Computed values

At the MACE-MPA-0 (machine-learned potential) level, Al₂NP (space group P4̄m2) (in the unit cell of Ga₂NP) shows a lowest optical phonon at the zone centre (negative if imaginary) of 192.0 cm⁻¹.
At the PET-OMat-S (machine-learned potential) level, SbGa4P3As2 (space group R3m) shows an elastic constant C11 of 68.14 GPa, an elastic constant C12 of 64.42 GPa, an elastic constant C13 of 33.14 GPa, an elastic constant C33 of 89.16 GPa and an elastic constant C44 of -191.4 GPa.
At the DFT-PBEsol level, In2AsSb (space group Pmn21) shows a volume of 31.3 Å³ per atom.
At the EAM (force field) level, TiWAl2Ni2 (space group Imm2) (remark: without LO-TO splitting) shows a highest zone-center phonon frequency of 459 cm⁻¹.
At the PET-OMAD-S (machine-learned potential) level, cubic cadmium(II) telluride (+1% axial strain along [001] at fixed cross-section) shows an energy relative to the unstrained cell of 0.581 meV/atom and a uniaxial stress, positive in tension of 0.533 GPa.
According to WC, rock-salt SnSb (space group Fm-3m) (+2% uniaxial strain along [111], other dimensions held) (remark: doubtful: the k-mesh, or the interpolation on it, may be too coarse) has a density of states within about 0.2 eV of the Fermi level of 0.499 states/eV per atom and a mean Fermi velocity of 12.82 10⁵ m/s.
At the DFT-PBE level, NbMoO5 (space group Amm2) shows a density of 4.638 g/cm³, a mean distance to the nearest neighbour of 1.906 Å, a lattice constant a of 3.822 Å, a lattice constant b of 3.851 Å, a lattice constant c of 13.08 Å and a mean distance from the Nb site to its 6 nearest neighbours of 2.051 Å.
At the rev-vdW-DF2 level, BaRuN₂ (space group R3m) shows a formation energy of 0.21 eV per atom.